Formula	Symmetry	Method	Remark	Alloy formation enthalpy from the Pmn21 parent compounds Ag2ZnSiS4 and Ag2ZnSiSe4 [meV per atom]
Ag2ZnSiSe3S	Pmn21	rev-vdW-DF2	doubtful: it includes the strain energy of another functional's geometry	-3.793